Simulation summary

non-crystalline HfO2 on top of a single WS2 monolayer, O atom (bonded to 4 Hf at 2.09 to 2.69 Å; 2.7 Å from the defect's centre; 3.4 Å into the amorphous HfO2 from the interface) at an O dangling bond (backed by one Hf) (charge -1; 2.0 Å into the amorphous HfO2 from the interface) in a stack | HSE06 ΔSCF on HSE06+D3(BJ) geometries (remark: atoms' shifts narrowly missed their lab check; one small model of the interface) | O 1s core-level shift (CLS) referenced to the same atom in the defect-free cell -0.26 eV
SiO2 on Si(111), O atom (bonded to 2 Si at 1.59 to 1.68 Å with an angle of 148°; 1.6 Å from the defect's centre; 2.0 Å into the amorphous SiO2 from the interface) at a Si dangling bond (backed by two O and one Si) (charge +1; 1.2 Å into the amorphous SiO2 from the interface) in a stack | HSE06 ΔSCF (remark: atoms' shifts narrowly missed their lab check; one small model of the interface) | O 1s core-level shift (CLS) referenced to the same atom in the defect-free cell 1.38 eV
a-In–Ga–Zn–O with cation ratio In:Ga:Zn = 3:2:1, O atom (neighbours Ga at 1.88 Å (which has 6 O), Ga at 1.92 Å (5 O), Zn at 1.94 Å (4 O), Zn at 2.37 Å (5 O)), defect-free, melt-quenched sample 6 | LAK ΔSCF on r2SCAN geometries (remark: not checked against measurements; a learned potential made the glass) | oxygen 1s core-level binding energy minus its mean value in the film without defects 0.04 eV
a-In–Ga–Zn–O with cation ratio In:Ga:Zn = 5:1:6, O atom (neighbours Zn at 1.91 Å (which has 3 O), Ga at 2.00 Å (5 O), In at 2.20 Å (7 O), In at 2.55 Å (5 O); 2.71 Å from the defect) at an O vacancy with one H 2.5 Å away (charge -1; as H on metal; the missing O was bonded to 3 In; the metals nearest to the vacant site are In at 1.9 Å, In at 2.2 Å, In at 2.4 Å, In at 2.5 Å and Ga at 3.6 Å) | r2SCAN ΔSCF (remark: not checked against measurements; a learned potential made the glass; it may ionize in a larger cell; metals trap two of the electrons, and in HSE06 such forms are almost never as stable as charge +1; includes a lasting rearrangement of the glass; without the cell's charged background, about 0.2 eV higher per unit of positive charge) | oxygen 1s core-level binding energy minus its mean value in the film without defects 0.07 eV
Si(100)-(2×1), with one NH2 and one H on each dimer, and every NH2 on the same side of the row, O atom (bonded to 2 Si of the surface; O-surface Si 1.63 to 1.71 Å) of reacted RuO4 (split into ORu (on Si) and 3 × O (on Si)), coverage 0.85 per nm² | PBEsol ΔSCF on r2SCAN+rVV10 geometries (remark: not checked against measurements; other products may be lower) | O 1s binding energy shift relative to O bonded to Ru in gas-phase RuO4 -4.37 eV
amorphous In-Zn oxide (In:Zn = 1:2), O atom (of a hydroxyl; neighbours Zn at 2.11 Å (which has 5 O), Zn at 2.13 Å (4 O), In at 2.32 Å (5 O); H at 0.989 Å; 0.99 Å from the defect) at interstitial H (charge +1; as a hydroxyl; nearest metals Zn at 2.4 Å, Zn at 2.5 Å, Zn at 2.6 Å, In at 2.7 Å and Zn at 3.0 Å) | r2SCAN ΔSCF (remark: a learned potential made the glass; without the cell's charged background, about 0.2 eV higher per unit of positive charge) | oxygen 1s core-level binding energy minus its mean value in the film without defects 1.41 eV
orthorhombic Hf0.5Zr0.5O2(100) on amorphous SiO2, O atom (bonded to 1 Si at 1.63 Å, 1 Hf at 2.08 Å and 1 Zr at 2.34 Å; 3.2 Å from the defect's centre; at the interface) at an O vacancy with added F (charge 0; spin moment 1 μB; 0.7 Å into the orthorhombic Hf0.5Zr0.5O2 from the interface) in a stack | PBEsol ΔSCF on HSE06 geometries (remark: atoms' shifts narrowly missed their lab check; one small model of the interface; the alloy is an ordered stand-in; the mean of any spin-split line) | O 1s core-level shift (CLS) referenced to the same atom in the defect-free cell 0.01 eV
amorphous In3GaZn2O8 capped with amorphous Al2O3, O atom (bonded to 2 Al at 1.74 to 1.78 Å with an angle of 121°; 2.4 Å from the defect's centre; 0.4 Å into the amorphous In3GaZn2O8 from the interface) at C on O's site with added H (charge +5; 0.7 Å into the amorphous In3GaZn2O8 from the interface) in a stack | PBEsol ΔSCF on HSE06 geometries (remark: atoms' shifts narrowly missed their lab check; one small model of the interface; includes a wider rearrangement of the stack; an unsure alignment; atoms move off their sites) | O 1s core-level shift (CLS) referenced to the same atom in the defect-free cell -0.71 eV | initial-state part of the defect-induced O 1s BE shift (same atom, with vs. without the defect) -0.99 eV | screening part of the defect-induced O 1s core-level shift (same atom, with vs. without the defect) 0.28 eV